{"formula": "RuNiGe2 (100)", "sg": "#4", "case": "t_film = 14.3 Å", "xc": "PBE", "E_vac − EF [eV]": 4.4}
{"formula": "ordered Zr0.5Ti0.5Si (010)", "sg": "#11", "case": "t_film = 3.7 Å", "xc": "PBEsol", "E_vac − EF [eV]": 4.1}
{"formula": "Ni3Sn4", "sg": "C2/m", "case": "(110) surface, 11.6 Å film", "xc": "r2SCAN", "E_vac − EF [eV]": 4.5}
{"formula": "CsCl-type CoAl (110)", "case": "t_film = 16.2 Å", "xc": "PBEsol", "E_vac − EF [eV]": 4.9}
{"formula": "WAsBr", "sg": "#186", "case": "ultrathin sheet, number of layers: 2", "xc": "rev-vdW-DF2", "remark": "doubtful", "E_vac − EF [eV]": 6.0}
{"formula": "SnPb2CGe2 (100)", "sg": "#119", "case": "t_film = 6.2 Å", "xc": "r2SCAN+SOC", "E_vac − EF [eV]": 4.3}
{"formula": "NiPt (10-10)", "sg": "#166", "case": "t_film = 5.5 Å", "xc": "PBE", "E_vac − EF [eV]": 5.1}
{"formula": "TiPt3", "case": "(111)-oriented slab, around 9 Å in thickness", "xc": "PBE", "E_vac − EF [eV]": 5.2}